Crystal & Symmetry & System & Method & Lowest q = 0 optical phonon frequency ν_opt (minus sign if imaginary) [1/cm] \\
\hline
zirconia (ZrO2) & P4_2/nmc & +1.2% biaxial strain parallel to (001) & DFT-PBEsol & 86.49 \\